{"compound": "Sc₈S₄AsSe₇", "space_group": "No. 5", "system": "small pair separation", "method": "r2SCAN meta-GGA", "calculated widest gap near the Fermi level [eV]": 0.826, "calculated gap between filled and empty levels [eV]": 0.826}
{"compound": "Mg2Cd3Te5", "space_group": "C2", "system": "(100) surface, 20.4 Å film", "method": "DFT (PBEsol)", "electron affinity [eV]": 4.25}
{"compound": "MgLaIr2Ge2", "space_group": "P-3m1", "method": "PET-MAD-S 1.6 (machine-learned potential)", "elastic constant C44 [GPa]": 53.03, "Poisson's ratio (Hill average)": 0.273, "longitudinal speed of sound in a polycrystal [km/s]": 4.263, "transverse speed of sound in a polycrystal [km/s]": 2.382, "elastic Debye temperature [K]": 297.1}
{"compound": "Sc₄CP₂", "space_group": "No. 55", "method": "MACE-MPA-0 (machine-learned potential)", "shear modulus (Hill average) [GPa]": 58.15, "Young's modulus (Hill average) [GPa]": 145.8, "Poisson's ratio (Hill average)": 0.254, "longitudinal speed of sound in a polycrystal [km/s]": 7.189, "transverse speed of sound in a polycrystal [km/s]": 4.130, "elastic Debye temperature [K]": 524.4}
{"compound": "W₂MoAl", "space_group": "No. 131", "system": "In-on-Al substitution (InAl), site fraction 1/8", "method": "r2SCAN+SOC", "density of states within about 0.4 eV of the Fermi level [states/eV per atom]": 0.400}
{"compound": "Ca₂SiTeSe₃", "space_group": "No. 38", "method": "PET-OMat-S (machine-learned potential)", "shear modulus (Hill average) [GPa]": 20.37, "Young's modulus (Hill average) [GPa]": 51.27, "highest zone-centre vibration of the computed cell [cm⁻¹]": 319.5, "Poisson's ratio (Hill average)": 0.259, "longitudinal speed of sound in a polycrystal [km/s]": 4.011, "transverse speed of sound in a polycrystal [km/s]": 2.289}
{"compound": "Nb₄W₂C₅", "space_group": "No. 5", "system": "N-on-C substitution (NC) (site 4 of 5), site fraction 1/15", "method": "HSE06 hybrid DFT", "density of states within about 0.4 eV of the Fermi level [states/eV per atom]": 0.336}
{"compound": "ordered Ca₄Sb₂.₅P₀.₅", "space_group": "No. 82", "system": "neutral Sb interstitial (Sbᵢ), supercell of 28 atoms", "method": "DFT (PBEsol)", "density of states within about 0.4 eV of the Fermi level [states/eV per atom]": 0.387}
{"compound": "Mg2Zn3Al2", "system": "(010) film, about 10 Å thick (on the ordered crystal's own axes), with Hg for the outermost Mg", "method": "HISS", "density of states within about 0.2 eV of the Fermi level [states/eV per atom]": 0.328}
{"compound": "IrNi₅Zn₄(101) surface", "space_group": "No. 123", "system": "t_film = 7.8 Å", "method": "DFT (PBEsol)", "surface energy [J/m2]": 2.20}
{"compound": "Mg₂CuAl(110) surface", "space_group": "No. 99", "system": "t_film = 8.5 Å", "method": "r2SCAN+rVV10", "calculated band gap [eV]": 0.00}
{"compound": "Sn2Se3", "space_group": "R-3c", "system": "(0001) surface, 6.5 Å film", "method": "r2SCAN meta-GGA", "ionization energy [eV]": 5.22}